Formula  Symmetry  System  Method  Remark  Result
the gas-phase reaction HfF4(PMe3) → HfF4 + PMe3  -  -  PBE0-D3(BJ)  not checked against measurements  bond dissociation enthalpy (BDE) at 298 K 89.0 kJ/mol; ΔS(298 K, 1 bar) for the reaction 143 J/(mol K)
non-crystalline Al2O3  -  reaction Al-O + HF → Al-F + H-O of one molecule with one Al-O bond, at the saddle point for one 1.88 Å bond chosen for a low-lying saddle, Al under attack bound to 5 O, departing O bound to 3 Al at 94° and 131° from the bond  r2SCAN+rVV10  a learned potential made the glass  imaginary frequency ν‡ with the rest of the glass network frozen 88 1/cm; leaving-group distance d(Al–O_lg) at the attacked Al 2.05 Å; distance of the molecule's fluorine atom from the attacked aluminum atom 2.30 Å; d(F_molecule–H_transferred) 1.07 Å; distance of the transferred hydrogen atom from the leaving oxygen atom 1.32 Å
gaseous OsO2  -  name: osmium dioxide  ωB97M-V//ωB97X-D3(BJ)  not checked against measurements; not a one-electron transition, so may not be a spectrum's first strong band  anion vertical electron detachment energy (VEDE) 3.09 eV
NH4⁺-assisted Si–O cleavage by aqueous HF2⁻ in the Si(OSiH3)F2-OSiH3 model of SiO2  -  associative reaction path, 1 M etchant as a preformed complex, 3 added explicit waters  ωB97M-V/SMD//B3LYP-D4  this method missed its lab check  ΔEel(separated reactants → reactant complex) -40.2 kJ/mol; electronic energy of the Si–F bond-forming first transition state with respect to the separated reactants -42.1 kJ/mol; electronic energy of formation of the first intermediate (adduct) from the isolated reactants -70.2 kJ/mol; electronic energy of the second transition state relative to the separated reactants (Si-F forms and 3 H transfers) -44.4 kJ/mol; electronic energy change on forming the second intermediate (an adduct) from the isolated reactants -84.2 kJ/mol; electronic energy of TS3 (Si-O bond cleavage) relative to the separated reactants -64.9 kJ/mol
monoclinic hafnium dioxide  P2_1/c, no. 14  substitutional N impurity at the O site paired with a substitutional N impurity at the O site, charge +3, spin 1/2, on the O site with 3 Hf at a mean 2.08 Å and the O site with 3 Hf at a mean 2.08 Å, about C1 symmetry, nucleus: Hf with 5 O at 2.00 to 2.11 Å and 2 N at 2.28 to 2.33 Å, 2.28 Å from the atom with the most spin  HSE06  -  Voronoi atomic spin population ρ 0.065 electrons; local p-channel spin population (PAW-sphere projection) 0.004 electrons; Nd↑ − Nd↓ in the atom's PAW sphere 0.048 electrons
cubic CoAl (cobalt aluminide)  Pm-3m, no. 221  freestanding 1.2-nm-thick (110)-oriented thin film, 6 ML, T = 300 K, I ∥ [1-10]  r2SCAN on rescaled PBEsol geometries  not checked against measurements  G_ball/W 6.56 G₀/nm; area-normalized ballistic conductance 0.425 ×10¹⁵ S/m²; area-normalized ballistic conductance relative to bulk 1.12; σ/σ_bulk (same constant τ) 0.950
gaseous Mo(CO)5(CNMe)  -  name: pentacarbonyl(methyl isocyanide)molybdenum  ωB97X-D3(BJ)  -  charge on the Mo atom from Hirshfeld population analysis (HPA) 0.17 e; least positive net Hirshfeld charge on one coordinated CO -0.09 e; maximum Hirshfeld partial charge among the CO ligands -0.06 e; Hirshfeld charge on the methyl isocyanide ligand 0.14 e
amorphous In-Ga-Zn-O (In:Ga:Zn = 5:1:6)  -  O atom (bonded to 1 In and 3 Zn at 1.95 to 2.13 Å), no defects, quench #1  r2SCAN with semicore states  such values missed their lab check; a learned potential made the glass  ¹⁷O quadrupole coupling constant (C_Q) -3.01 MHz